DFT results

HSE06 hybrid DFT predicts that a Si atom (bonded to 4 Si at 2.35 to 2.36 Å; 6.4 Å into the Si from the Si/SiO2 interface at the channel's upper face) in a stack of HfO$_{2}$-on-SiO$_{2}$ dielectric stack on the (110) surface of silicon (remark: one small model of the interface) has an intrinsic-atomic-orbital (IAO) charge of Si (ground state) of 0.00 e.